Computed values

Compound; Space group; Theory; Remark; Result
Mg₆Ni₂Rh; No. 71; r²SCAN; -; density of electronic states at ε_F 0.46 per eV per atom
Cs2KTbCl6; Fm-3m; r2SCAN+rVV10; -; highest ν_NQR(Cl) 1.75 MHz
BiCdInS₄; No. 74; HSE06; -; "calculated E_g^dir 2.31 eV; bandgap calculated with spin–orbit coupling (SOC) 1.39 eV; calculated spin-orbit-corrected direct band-gap energy 2.30 eV"
MgPtAuZn; No. 216; r²SCAN; -; density of states at the Fermi level with spin-orbit coupling 0.30 per eV per atom
C₁₁H₂₃Cl₂NSi₂Ti; No. 2; r2SCAN+rVV10; -; "m*_h (12° off [101̄]) 25 mₑ; m*_h (30° off [111]) 38 mₑ"
Ti₂PtAu; No. 123; r²SCAN; metallic, and in good metals electrons carry most of the heat; "K/μ 2.34; longitudinal wave speed c_L 4.69 km s⁻¹; transverse speed of sound 2.45 km s⁻¹; v_m 2.74 km s⁻¹; T_Debye 323 K; minimum lattice thermal conductivity 0.84 W/m-K"
Ba3Pd3Zn2; Cmcm; r²SCAN; -; "450 nm reflectance 41 %; 550 nm reflectance 50 %; 633 nm reflectance 52 %; 650 nm reflectance 53 %"
WCr₂Al; No. 225; r²SCAN; -; density of electronic states at ε_F 0.088 per eV per atom